DFT results

When Be on Al's site next to interstitial H in wurtzite AlN (space group P63mc) (net spin 1 μB at charge -1 and 0 μB at charge -2) is calculated with HSE06 + one-dimensional multiphonon theory (remark: one charge is never the lowest (negative U); the pair isn't bound at some charges; such values missed their lab check badly, and real capture can be far faster), the electron trapping cross-section at 300 K, direct multiphonon mechanism, trap charge -1 before capture is 3.7e-18 cm², the electron trapping cross-section at 150 K, direct multiphonon mechanism, trap charge -1 before capture is 6.4e-19 cm², the electron trapping cross-section at 450 K, direct multiphonon mechanism, trap charge -1 before capture is 1.1e-17 cm², the nonradiative electron capture coefficient at 300 K, direct multiphonon emission, for a center initially in charge state -1 is 7.9e-11 cm³/s and the thermal activation energy of σ$_n$ near 300 K, electron capture at q = -1 is 0.07 eV. We ran DD-r2SCAN + one-dimensional multiphonon theory with HSE06 coupling on S on C's site next to interstitial C in 4H-SiC (space group P63mc) (on the hexagonal site of C, net spin 1 μB at charge +1 and 0 μB at charge 0, in a metastable form at charge 0) (remark: from an extrapolated curve; such values missed their lab check badly, and real capture can be far faster) and found that its hole capture cross-section σ$_p$ at 300 K via direct multiphonon emission, defect charge q = 0 before capture is 1.3e-20 cm².